Simulation summary

1. hydroxylated α-quartz SiO2(0001) (9.7 geminal silanols/nm²), ordered monolayer of the aminosilane C15H35NSi (O-H* + R-SiMe2(NMe2) → O-SiMe2R* + HNMe2, R = undecyl), molecules packed at 3.25 per nm², 2 to a cell: optB88-vdW on rev-vdW-DF2 geometries (remark: this kind of calculation missed its lab check; such changes were mostly too negative) surface-dipole contribution to the work function change on coating (vacuum-level step, no band bending) -1.33 eV
2. 180° DW on (10-10) in wurtzite-type Al0.667Mg0.167Si0.167N, inversion domain boundary of zigzag IDB* type, one randomly generated alloy arrangement with 216 sites: HSE06 on r²SCAN+rVV10 geometries (remark: not checked against measurements) domain wall energy per unit area 214 mJ/m², mean barrier for sideways motion of the flat domain wall by one step 599 mJ/m²
3. gas-phase OH⁺ formation via e⁻ + VO2(OH) → VO2 + OH⁺ + 2e⁻: B2GP-PLYP-D3(BJ)//ωB97X-D3(BJ) (remark: not checked against measurements) thermochemical reaction threshold ΔE(0 K) 17.97 eV
4. reaction Hf(N(CH3)2)2(NH2)* → Hf(HN(CH3)2)(N(CH3)2)(NH)* on Hf/N-terminated HfN(100): RPBE//rev-vdW-DF2 (remark: this method puts whole depositions too far uphill; the program warned about an electronic state) ΔE_r (each adsorbed species calculated separately) -0.06 eV
5. reaction of the OH⁻ ion with SiH(GeH3)F-H (a cluster model of SiGe) in water that breaks the Si-H bond, 1 M etchant, 3 more waters treated explicitly, associative channel, distinct from the lowest-lying path found: ωB97M-V/SMD//B3LYP-D4 (remark: this method missed its lab check; rough, as a constrained structure stands in for a saddle) Gibbs free energy barrier at 25 °C (largest rise from the reactants or any preceding minimum) 61.9 kJ/mol
6. amorphous In-Ga oxide (In:Ga = 1:2), O atom (bonded to 1 In and 2 Ga; to 3 Ga without the defect; 3.78 Å from the defect) at an O vacancy (charge 0; the missing O was bonded to 4 Ga; nearest metals Ga at 1.8 Å, Ga at 2.1 Å, Ga at 2.3 Å, Ga at 2.3 Å and Ga at 3.2 Å): LAK on r²SCAN geometries (remark: such values missed their lab check; a learned potential made the glass) ¹⁷O quadrupole coupling constant (C_Q) 5.59 MHz
7. uncovered (110) face of tungsten, surface W atom (bonded to 10 W, and to 3 C of the adsorbate; 0.1 Å above the adsorbate-free surface's top heavy atom) beside intact adsorbed acetylacetone (enol), areal coverage of 0.88 per square nanometer: r²SCAN ΔSCF on r²SCAN+rVV10 geometries (remark: its lab check passed, but had no case like this) W 4f7/2 BE (vs. E_F, one-point calibration to experiment) 31.28 eV, W 4f7/2 core-level shift with respect to the substrate line -0.12 eV, initial-state contribution to the W 4f7/2 core-level shift relative to the substrate peak -0.02 eV, core-hole screening contribution to the W 4f7/2 BE shift relative to the substrate signal -0.10 eV
8. gaseous Si(NMe2)2, name: bis(dimethylamido)silicon: ωB97M-V//ωB97X-D3(BJ) energy change of the cation on relaxation from the neutral geometry -0.25 eV
9. gas-phase reaction [GaH2(SH)]2 → 2 GaH2(SH): ωB97M-V//PBE0-D3(BJ) (remark: not checked against measurements) ΔH_diss(298 K) 119.4 kJ/mol, ΔG_r at 298 K and 1 bar 66 kJ/mol, ΔG_r at 500 K and 1 bar 28 kJ/mol, ΔG_r at 700 K and 1 bar -8 kJ/mol
10. bare W(110) versus amorphous InGaZnO4 with 6.9 OH per nm², initial uptake of tetrakis(dimethylamido)hafnium after the inhibitor (dimethylamino)trimethylsilane (100 Pa; a layer with a one-molecule gap in each cell wherever it stays), precursor at 10 Pa: transition-state theory on optB88-vdW//r²SCAN+rVV10 (no better than guessing on published processes) (remark: r2SCAN+rVV10 missed its lab check on sticking probabilities; first steps on ideal surfaces, not a film's selectivity; one patch of a glass that a learned potential made; the slab has a lower form; this approach missed its lab check on selectivity; uptake on InGaZnO4 may be too low; uptake on W(110) may be too high) log10 of the relative uptake rate on W(110) versus InGaZnO4 at 150 °C 12.8, log10 of the relative uptake rate on W(110) versus InGaZnO4 at 250 °C 12.3, log10 of the relative uptake rate on W(110) versus InGaZnO4 at 350 °C 12.0
11. Ti(CH3CH(CH3)O)4 adsorbed on Al-terminated Al3Ti(110) precovered with 5.9 CH3 per nm², 1.87 nm² surface supercell: rev-vdW-DF2 (remark: an adsorbed state may be short-lived) maximum C-C bond length within the adsorbate 1.53 angstrom, longest Ti–O bond in the adsorbed species 1.82 angstrom, C–O bond length in the adsorbate 1.42 angstrom
12. wurtzite AlN (space group P63mc), Er on Al's site, neutral: r2SCAN meta-GGA Er off-centering distance d_off 0.06 angstrom
13. a-In-Ga-O (cation ratio In:Ga = 3:1), Ga atom (bonded to 4 O; 2.80 Å from the defect) at interstitial H (charge -1; as a hydroxyl; nearest metals Ga at 2.4 Å, Ga at 2.5 Å, In at 2.7 Å, Ga at 2.8 Å and In at 3.0 Å): LAK on r²SCAN geometries (remark: such values missed their lab check; a learned potential made the glass; it may ionize in a larger cell; metals trap two of the electrons, and in HSE06 such forms are almost never as stable as charge +1; includes a lasting rearrangement of the glass) NQCC C_Q for Ga-71 19.9 MHz
14. clean Cu(111) surface with adsorbed C6H5NH2, non-dissociative adsorption, θ = 1.14 nm⁻²: r²SCAN+rVV10 sum of the net atomic Bader charges over the adsorbate 0.05 e, adsorption-induced work function change -1.32 eV
15. dissociative electron ionisation of an isolated TaO2I molecule giving neutral TaO2, I⁺ and 2 outgoing electrons: B2GP-PLYP-D3(BJ)//ωB97X-D3(BJ) (remark: not checked against measurements; includes a large, rough spin-orbit shift) thermochemical reaction threshold ΔE(0 K) 13.56 eV
16. the reaction CH3NH2* → CH3* + NH2* on N-terminated ε-TaN(10-11): rev-vdW-DF2 (remark: not checked against measurements) ΔE_r (each adsorbed species calculated separately) -1.40 eV
17. addition reaction MoO2F2 + SiH4 → Mo(SiH3O)(OH)F2 in the gas phase: ωB97X-D3(BJ) entropy change from separated reactants to the transition state on the singlet potential energy surface at 298 K and 1 bar -145.9 J/(mol K), zero-point energy of the singlet transition state relative to the separated reactants 0.7 kJ/mol
18. the gas-phase abstraction Ni(acac)2 + H → Ni(CH3C(O)CHC(CH2)O)(acac) + H2, acac: acetylacetonate: ωB97X-D3(BJ) (remark: a ground state's spin is unsure) d(C-H) for the reacting bond of reactant 1 1.10 angstrom, Mayer bond order of the reacting C-H bond in the first reactant 0.96, Hirshfeld atomic charge on nickel in reactant 1 0.42 e, Hirshfeld charge of the reaction-site C atom in the first reactant -0.12 e
19. amorphous mixed oxide of indium, gallium and zinc in the atomic proportions 2:2:1, Ga atom (bonded to 4 O at 1.80 to 1.89 Å), defect-free, melt-quenched sample 3: LAK on r²SCAN geometries (remark: such values missed their lab check; a learned potential made the glass) NQCC C_Q for Ga-71 19.8 MHz
20. gaseous CH2CHCHCCH2: PBE0-D3(BJ) nearest-neighbor C-H distance 1.080 angstrom, maximum carbon–hydrogen bond distance 1.09 angstrom, minimum C–C bond length 1.300 angstrom, largest C-C bond distance 1.45 angstrom
21. low-density non-crystalline InGaZnO4 (mass density 4.75 g/cm³), 24 Zn atoms, defect-free, melt-quenched sample 4: LAK on r²SCAN geometries (remark: such values missed their lab check; a learned potential made the glass) average absolute nuclear quadrupole coupling constant C_Q of ⁶⁷Zn across all sites 27.4 MHz, ⟨abs(C_Q)⟩ of ⁶⁷Zn over the 22 sites with 4 Zn–O bonds each 25.4 MHz
22. gas-phase dissociative electron attachment e⁻ + SnMe(SiH3) → Sn(SiH3) + CH3⁻: ωB97M-V//ωB97X-D3(BJ) (remark: not checked against measurements) thermochemical reaction threshold ΔE(0 K) 2.23 eV
23. initially bare TiN(100), after replacing 2.8 N per nm² by 2 O each, removal of one surface atom as TiO(g), 0.71 nm² cell: rev-vdW-DF2//r²SCAN+rVV10 (remark: not checked against measurements; a rebuilt layer, which a real surface needn't reach; an upper bound) removal energy at the easiest site found, with any ligands taken from the surface 6.25 eV
24. otherwise H-covered Si(110), band of the Si-H stretch of SiH bonded to three Si (3 modes per cell) at the reacting site after the step SiH2Cl2(g) → SiHCl2* + H* (at two bonded surface atoms (bare Si and bare Si)), 1.3 nm² cell: rev-vdW-DF2 (remark: not checked against measurements; the product may have lower forms) infrared intensity per cell for polarization perpendicular to the surface 15 km/mol
25. amorphous mixed oxide of indium, gallium and zinc in the atomic proportions 1:2:1, Ga atom (bonded to 5 O at 1.89 to 2.03 Å), defect-free, melt-quenched sample 2: r²SCAN with semicore states (remark: such values missed their lab check; a learned potential made the glass) NQCC C_Q for Ga-71 -20.5 MHz
26. polar dissociation of an isolated ReO2F3 molecule to ReO2F2⁺ and F⁻ by electron impact: B2GP-PLYP-D3(BJ)//ωB97X-D3(BJ) (remark: not checked against measurements) thermochemical reaction threshold ΔE(0 K) 9.94 eV
27. sulfur–zinc neutral-atom pair in isolation, lowest-energy electronic solution found, classical scattering integral over the repulsive part of the pair potential, energy as E_CM: scalar-relativistic ωB97M-V (remark: not checked against measurements) transport cross section at 100 eV 3.05 Å², transport cross section at 300 eV 1.82 Å², transport cross section at 1000 eV 0.959 Å², transport cross section at 3000 eV 0.453 Å²
28. amorphous In-Ga-Zn oxide (In:Ga:Zn = 1:4:1), O atom (neighbours Ga at 1.82 Å (which has 5 O), Ga at 2.05 Å (4 O), In at 2.21 Å (4 O); 2.05 Å from the defect) at an O vacancy holding one H (charge -1; as H on metal; the missing O was bonded to 3 Ga; nearest metals Ga at 1.8 Å, Ga at 2.0 Å, Ga at 2.3 Å, In at 2.8 Å and Ga at 2.9 Å): HSE06 ΔSCF on r²SCAN geometries (remark: not checked against measurements; a learned potential made the glass; metals trap two of the electrons, and in HSE06 such forms are almost never as stable as charge +1; includes a lasting rearrangement of the glass; without the cell's charged background, about 0.2 eV higher per unit of positive charge) O 1s XPS binding energy shift vs. the mean over O atoms in the defect-free film -0.17 eV
29. CaAuBi (space group F-43m), cell and coordinates from the r²SCAN meta-GGA: HSE06 hybrid DFT (remark: without dispersion, so weakly bound layers or chains may lie too far apart; its Fermi surface is small, so slight doping could change this greatly) ⟨v_F⟩ 4.78 ×10⁵ m/s
30. NiSi2 (space group Fm-3m), off-center H on Si's site: PBEsol + defect scattering theory (remark: not checked against measurements; the real crystal may never be dilute in its defects) dilute-limit defect resistivity per at.% 9.99 μΩ cm per at.%
31. β-Si3N4, Re_Si center, N↑ − N↓ equivalent to 0 μB at q = -3 and 1 μB at q = -4: r2SCAN meta-GGA (remark: one charge is never the lowest (negative U); an unsure charge correction) configuration-coordinate difference ΔQ between the q = -3 and q = -4 equilibrium geometries 3.08 amu^½ Å, maximum ionic displacement between the -3 and -4 charge states 0.43 angstrom
32. extra Bi atom in OSG (SiCOH) with a methyl group on every Si, most stable site in each amorphous cell, cell-averaged: r2SCAN meta-GGA (remark: not checked against measurements; the glass is a bond-switching model) (+2/+1) defect level above the top of the valence band 0.51 eV, (+1/0) defect level above the top of the valence band 2.24 eV, (0/−1) defect level above the top of the valence band 4.59 eV